Calculated properties

bare Cu(111), reaction C8H17S* + H2 → OctSH + H* at a full inhibitor layer of 1-octanethiol (bound by OctSH → C8H17S* + ½ H2; 6.1 per nm²), 1.48 nm² cell; optB88-vdW//r2SCAN+rVV10 (remark: r2SCAN+rVV10 missed its lab check on layers' densities and losses; a higher saddle may lie on the way); E_TS relative to the separated reactants: 1.24 eV; max ΔE‡ from a minimum on the path: 0.87 eV
amorphous SiO2 with 4.1 OH per nm², reaction O-[C3H9Si]* + LaCp3 → O-La(C5H5)2* + [C3H9Si]C5H5 (LaCp3 = tris(cyclopentadienyl)lanthanum) at a full inhibitor layer of (dimethylamino)trimethylsilane (bound by SiMe3(NMe2) + H* → SiC3H9* + C2H7N; 2.8 per nm²), less one molecule per cell,, 1.45 nm² cell; HSE06-D3(BJ)//r2SCAN+rVV10 (remark: not checked against measurements; one patch of a glass that a learned potential made; the slab has a lower form); E_TS relative to the separated reactants: 2.26 eV; E_TS − E_IS, with the adsorbed state as initial state (IS): 3.30 eV; ΔE_rxn (separated reactants → adsorbed products): 0.69 eV; E(separated products) − E(separated reactants): 0.51 eV
bare TiN(100), (1,3-cyclohexadiene)(p-cymene)ruthenium adsorbed on a full inhibitor layer of butanethiol (bound by BuSH → C4H9S* + ½ H2; 5.6 per nm²), less one molecule per cell,, 1.78 nm² cell; transition-state theory on r2SCAN+rVV10 (remark: not checked against measurements; the reference layer relaxed to a lower form; with estimated vibrations); base-10 logarithm of the rate constant for desorption of the intact molecule in s⁻¹ at 150 °C: 12.1
β-Si3N4(0001) with 6.0 Cl and 6.0 NH per nm², reaction Cl* + HfCp(NMe2)3 → NMe2* + Hf(C5H5)Cl(NMe2)2 (HfCp(NMe2)3 = (cyclopentadienyl)tris(dimethylamido)hafnium), 1.50 nm² cell; r2SCAN+rVV10; interatomic distance across the newly formed N–Si bond in the relaxed product: 1.71 angstrom
m-HfO2(-111) with surface hydroxyls present as bridging OH (2.3 nm⁻²) and terminal OH (2.3 nm⁻²), reaction O-H* + MoF6 → O-MoF5* + HF (with that O pulled off the surface), 1.31 nm² periodic slab model; r2SCAN+rVV10; interatomic distance across the newly formed Mo–O bond in the relaxed product: 1.68 angstrom
W(110), with half a layer of O in threefold hollows (2×1), inhibitor layer of aniline (bound by aniline → C6H6N* + ½ H2), 1.70 nm² cell; r2SCAN+rVV10 (remark: this method missed its lab check on layers' densities and losses); saturation packing density, limited by available sites or by a loss of over 0.6 eV in energy gain relative to the first molecule: 3.5 molecules per nm²
OH-terminated wurtzite ZnO(0001) with a bridging hydroxyl density of 5.6 nm⁻², reaction Hf(NMe2)4 → Hf(NMe2)3* + NMe2* (Hf(NMe2)4 = tetrakis(dimethylamido)hafnium) at a full inhibitor layer of (dimethylamino)trimethylsilane (bound by SiMe3(NMe2) + H* → SiC3H9* + C2H7N; 2.8 per nm²), 1.44 nm² periodic slab model; HSE06-D3(BJ)//r2SCAN+rVV10 (remark: not checked against measurements; in the adsorbed product the ligand only bridges to the surface; the polar slab has an unscreened field); ΔE_rxn (separated reactants → adsorbed products): 0.79 eV
amorphous MoO3 with an OH density of 4.1 nm⁻², as a model of native Mo oxide, reaction O-[C4H12NSi]* + MoCl5 → O-MoCl4* + [C4H12NSi]Cl at a full inhibitor layer of bis(dimethylamino)dimethylsilane (bound by SiMe2(NMe2)2 + H* → SiC4H12N* + C2H7N; 2.0 per nm²), less one molecule per cell,, cell footprint 1.46 nm², gas pressure set to 10 Pa; transition-state theory on HSE06-D3(BJ)//r2SCAN+rVV10 (remark: not checked against measurements; an unconfirmed saddle; one patch of a glass that a learned potential made; with estimated vibrations); log10 of the site-normalised net rate (s⁻¹) at 250 °C, parallel reactions not considered: -3.6; log10 of the site-normalised net rate (s⁻¹) at 400 °C, parallel reactions not considered: -2.6; log10 of the site-normalised net rate (s⁻¹) at 550 °C, parallel reactions not considered: -2.2
distorted bare cubic TaN(100) surface, reaction Ru(EtCp)(dmpd) → C14H19Ru* + H* (by C-H scission, with the H going to the surface's N; Ru(EtCp)(dmpd) = (2,4-dimethylpentadienyl)(ethylcyclopentadienyl)ruthenium), 1.54 nm² periodic slab model; RPBE//r2SCAN+rVV10 (remark: r2SCAN+rVV10 missed its lab check on barriers; a higher saddle may lie on the way; a structure isn't fully relaxed; its electronic state is in doubt; the ideal slab's distortion is peculiar to this cell); E_TS relative to the separated reactants: 1.44 eV
bare Ru(0001) slab, reaction RuO4 → RuO3* + O* at a full inhibitor layer of butyltrihydroxysilane (bound by Si(nBu)(OH)3 → SiC4H11O3* + ½ H2; 5.1 per nm²), 1.57 nm² periodic slab model; r2SCAN+rVV10 (remark: not checked against measurements; other bonds change too); ΔE_rxn (separated reactants → adsorbed products): -4.48 eV
amorphous Al2O3 with 7.2 OH per 100 Å² of surface, reaction O-H* + MoO2(acac)2 → O-MoO2(acac)* + Hacac (MoO2(acac)2 = bis(acetylacetonato)dioxomolybdenum) at a full inhibitor layer of bis(dimethylamino)dimethylsilane (bound by SiMe2(NMe2)2 + H* → SiC4H12N* + C2H7N; 1.8 per nm²), cell footprint 1.11 nm², gas pressure set to 10 Pa; transition-state theory on ωB97M-V//r2SCAN+rVV10 (remark: not checked against measurements; a higher saddle may lie on the way; an unconfirmed saddle; crowded by its periodic images; one patch of a glass that a learned potential made; the slab has a lower form; with estimated vibrations); Arrhenius activation energy at 250 °C, relative to the adsorbed state: 0.78 eV; log10 of the rate constant from the adsorbed state in s⁻¹ at 250 °C: 2.6
m-ZrO2(-111) hydroxylated with 4.5 bridging OH nm⁻², reaction MoO2(acac)2 → MoO2(acac)* + acac* (MoO2(acac)2 = bis(acetylacetonato)dioxomolybdenum), cell footprint 1.33 nm², gas pressure set to 10 Pa; transition-state theory on optB88-vdW//r2SCAN+rVV10 (remark: r2SCAN+rVV10 missed its lab check on sticking probabilities; a lower path may exist; includes a rearrangement of the surface; other bonds change too; the saddle may be that of another motion; with estimated vibrations); log10 of the site-normalised net rate (s⁻¹) at 150 °C, parallel reactions not considered: 4.1; log10 of the site-normalised net rate (s⁻¹) at 250 °C, parallel reactions not considered: 4.1; log10 of the site-normalised net rate (s⁻¹) at 350 °C, parallel reactions not considered: 4.1; log10 of the site-normalised net rate (s⁻¹) at 450 °C, parallel reactions not considered: 2.6